DFT results

We ran ωB97M-V with measured sublimation enthalpies and rev-vdW-DF2's formation energy of the solid on TiSi2(s) formation via TiCl4(g) + 8 SiH2I2(g) → TiSi2(s) + 4 SiI4(g) + 2 SiCl2(g) + 8 H2(g) (remark: this method missed its lab check) and found that its enthalpy of reaction at 298 K is 1.62 eV.
We ran r2SCAN meta-GGA on a (110)-oriented surface of vanadium(IV) carbide (VC) (No. 225) (16.1 Å thick slab, relaxed (1×1) surface cell, cleaved between planes 1.47 Å apart, both surfaces terminated by V and C, C atom 1.48 Å below the topmost atom) (remark: r2SCAN probably overstates the clean faces' magnetism; the slab has begun to turn into another phase) and found that its z − z_bulk (z along the outward surface normal) is 0.03 Å, its displacement parallel to the surface from the ideal bulk site is 0.00 Å, its Bader effective charge Q is -1.65 e and its minimum C-V distance is 1.926 Å.
We ran DFT (PBEsol) on a single Zr adatom on the Mg(0001) surface (remark: the same calculation in r2SCAN+rVV10 missed its lab check on metal adatoms) and found that its E_ads (vs. isolated atom, negative = bound) is -3.252 eV.
When an In atom (neighbours O at 2.11, 2.20, 2.20 and 2.23 Å; H at 1.80 Å; nearest metal In at 3.14 Å; 1.8 Å from the defect) at an O vacancy holding one H (charge +1; as H on metal; the missing O was bonded to 3 In and 1 Zn; nearest metals In at 2.3 Å, In at 2.4 Å, In at 2.4 Å, Zn at 2.7 Å and In at 2.9 Å) in amorphous In-Zn-O with In:Zn = 2:1 is calculated with LAK ΔSCF on r²SCAN geometries (remark: not checked against measurements; a learned potential made the glass; the structure isn't a minimum in HSE06; includes a lasting rearrangement of the glass; without the cell's charged background, about 0.2 eV higher per unit of positive charge), the In 3d binding energy relative to the average for indium in the defect-free film is 0.17 eV.
When transgranular (lattice) diffusion of Cu in fcc Rh is calculated with DFT (PBEsol) (remark: the same calculation in r2SCAN missed its lab check), the Q = E_f + Em (E_f = 0 if no defect must form) is 3.78 eV.
We ran r²SCAN with HSE06 band edges on Cu replacing Al in InAl3As4 (No. 215) (alloy with ordered site occupancies) (remark: this method missed its lab check) and found that its max. stable charge state q is 0.00 e and its lowest stable defect charge state is -2 e.
When an N atom (in H3N2; bonded to 2 H and N, and to Ag of the surface) of the adsorbed product of the step N2H4 → NHNH2* + H* (N2H4 dissociates at a bond to H) on bare Ag(111) slab (coverage 0.87 × 10¹⁴ cm⁻²) is calculated with RPBE ΔSCF on r²SCAN+rVV10 geometries (remark: the product may have lower forms), the EB(N 1s) (EF = 0, calibrated to one experimental line) is 399.88 eV.
We ran HSE06 on r²SCAN geometries on interstitial Ti at the Frank partial of vacancy type in Si (Fd-3m) (Burgers vector 1/3⟨111⟩, line along ⟨110⟩, fault plane (111), core structure: 5/7 ring, with every atom fourfold, one defect per 15.4 Å of line) (remark: not checked against measurements) and found that its stable q (core site, EF − EV = Eg/2) is 1 e, its ground-state charge of the defect in bulk material away from the dislocation, EF at the middle of the band gap is 1 e, its ε(+1/0) − E_VBM,bulk at the core is 0.59 eV, its charge transition level ε(+2/+1) in the bulk, relative to the VBM is 0.14 eV and its charge transition level ε(+1/0) in the bulk, relative to the VBM is 1.07 eV.